Simulation summary

C₂H₅ on Ru(0001) with 1.3 DMBD nm⁻² preadsorbed (1.59 nm² cell, dmbd: 2,3-dimethylbutadiene) was studied in RPBE//rev-vdW-DF2 (remark: the same calculation in rev-vdW-DF2 missed its lab check on clean surfaces; the clean surface's cell may differ in width), where its ΔE_ads relative to the clean surface (positive = weaker adsorption) equals 0.18 eV.